We ran HSE on RuAlGa in Fdd2 and found that its density is 7.970 g/cm³, its mean distance to the nearest neighbour is 2.555 Å, its lattice constant a is 4.694 Å, its lattice constant b is 8.722 Å, its lattice constant c is 8.051 Å and its mean distance from Al to its 10 nearest neighbours is 2.645 Å.
We ran GGA-PBEsol on La$_{3}$FeGa$_{3}$Ge$_{2}$ (10$\bar{1}$0) in P$\bar{6}$2m (film thickness 12.3 Å) (remark: doubtful) and found that its density of states within about 0.2 eV of the Fermi level is 0.349 states/eV per atom.
When S at the O position (SO) (site 1 of 2) in trirutile-type MgBi$_{2}$O$_{6}$ (substitution level 1/24) is calculated with r²SCAN, the lattice constant a is 4.908 Å, the lattice constant c is 9.823 Å, the mean distance from the doped site to its 3 nearest neighbours is 2.431 Å and the change in volume per atom is 3.361 %.
We ran r²SCAN on Ta$_{7}$W in Cmmm and found that its density of states within about 0.4 eV of the Fermi level is 1.160 states/eV per atom.
We ran PBEsol+D3(BJ) on CaMg$_{3}$ (10$\bar{1}$1) in P6$_{3}$/mmc (film thickness 15.7 Å) (remark: doubtful: it includes the strain energy of another functional's geometry) and found that its surface energy is 0.94 J/m².
We ran PBEsol+D3(BJ) on La at the Sr position (LaSr) in Na$_{2}$SrO$_{2}$ in P$\bar{3}$m1 (substitution level 1/6) (remark: doubtful) and found that its net spin moment of the cell is 0.309 μB and its largest spin moment on one atom is 0.005 μB.
We ran LDA on a neutral La vacancy in RbLaS2 in R-3m (28-atom cell, from the pure elements) (remark: doubtful: it includes the strain energy of another functional's geometry) and found that its defect formation energy is 10.42 eV.
When Sr$_{3}$Mg$_{2}$ (1 0 1) in P4/mmm (film thickness 12.3 Å) is calculated with GGA-PBEsol (remark: doubtful), the density of states within about 0.2 eV of the Fermi level is 1.012 states/eV per atom.
We ran HSE on Ba$_{3}$LaTe$_{4}$ in Cmmm and found that its density of states within about 0.4 eV of the Fermi level is 0.292 states/eV per atom.
We ran SCAN on HfCoAl5 in P4/mmm and found that its density of states within about 0.4 eV of the Fermi level is 0.331 states/eV per atom.
We ran r²SCAN on an isolated sheet of nickel diselenide and found that its ionization potential is 5.19 eV.
When Sr$_{3}$CaGe$_{2}$O$_{8}$ in Amm2 is calculated with WC (remark: doubtful: it includes the strain energy of another functional's geometry), the energy of mixing from Ca2GeO4 and Sr2GeO4 in the I4/mmm structure is 7.865 meV/atom.
When Zn$_{4}$O$_{3}$S (1 0 0) in I$\bar{4}$2m (film thickness 9.6 Å) is calculated with vdW-DF2, the electron affinity is 4.99 eV.
We ran TASK on the (010) surface of InAlBP3 in Imm2 (9.2 Å film) and found that its ionization potential is 4.83 eV.
When silver(I) nitrate (0 0 1) in P2$_{1}$2$_{1}$2 (film thickness 15.3 Å) is calculated with r²SCAN, the surface energy is 0.29 J/m².
We ran r²SCAN on ZnHg2Se2Te in P1 and found that its mean distance from Zn to its 4 nearest neighbours is 2.531 Å.